Calculated properties

monoclinic Sc5C2 [#12] by r²SCAN => ΔHf -0.48 eV/atom
trigonal LuCuZnAs2 [#156] by r²SCAN => ΔHf -0.75 eV/atom
Hf2Ni5N [Pmma] by r²SCAN => maximum local magnetic moment 0.53 μ_B, μ_0M_s 0.00 T, spin polarization ratio at the Fermi energy (absolute value) 0.00 %, lowest energy among non-FM spin configurations, referenced to FM -6 meV per magnetic atom
orthorhombic SrMoC [#59] by r²SCAN => ΔHf -0.06 eV/atom
monoclinic zirconium(IV) bromide (ZrBr4) [#13] by r2SCAN+rVV10 => ΔHf -1.58 eV/atom; vs expt.: ZrBr4 (cubic, Pa-3): formation enthalpy -760.7 kJ/mol (298 K)
tetragonal BaCrO3 [#127] by r²SCAN => elastic shear modulus 118 GPa, Young's modulus 287 GPa
CaV2O6 [Cmce] by r2SCAN+rVV10 => V/N 14.2 Å³ per atom
MgBeSe2 [I-42d] by the RPA on formation and cohesion (on r2SCAN's orbitals) => RPA cohesive energy 3.56 eV/atom, E_f (RPA) -1.24 eV/atom
orthorhombic HfSnF8 [#65] by r²SCAN (remark: the crystal is unstable) => reaction energy for F2 evolution 4.09 eV per molecule
orthorhombic V5Mn2Zn3 [#25] by r²SCAN => ΔHf -0.10 eV/atom
LuMnCo [Imma] by r²SCAN => ΔHf -0.15 eV/atom
orthorhombic SrTi3Ag5 [#63] by r²SCAN => volumetric mass density 7.00 g cm⁻³, energy relative to competing phases 21 meV/atom, cohesive energy per atom 3.47 eV/atom, electronic density of states at the Fermi level N(EF) 0.37 per eV per atom
Ni4GeAs [Pnma], (012) surface, no spin by r²SCAN => surface energy γ 1.26 J m-2
LaFe2GeC [Cmcm] by r²SCAN => net magnetization 0.00 Bohr magnetons per atom
cubic Rb7Ag8F24 [#221] by r²SCAN => volumetric mass density 4.94 g cm⁻³, energy relative to competing phases -1 meV/atom, cohesive energy per atom 3.24 eV/atom, electronic density of states at the Fermi level N(EF) 0.24 per eV per atom
triclinic VBSeS3 [#2] by r2SCAN+rVV10 => volumetric mass density 3.31 g cm⁻³, energy relative to competing phases 54 meV/atom, cohesive energy per atom 4.53 eV/atom